Simulation summary

When 2H-AlP (-2.4% biaxial strain in the (11-20) plane) is calculated with DFT-r2SCAN, the theoretical smallest direct gap is 2.688 eV. As measured, unstrained AlP (zincblende, F-43m) has a smallest direct gap of 3.63 eV (at zone centre, extrapolated to 0 K).

We ran DFT-PBEsol on trigonal Ta₄CN (space group P31m) (-1% biaxial strain in the (0001) plane) and found that its density of states within about 0.4 eV of the Fermi level is 0.328 states/eV per atom, its energy relative to the unstrained cell is 4.937 meV/atom and its mean in-plane stress, positive in tension is -5.563 GPa.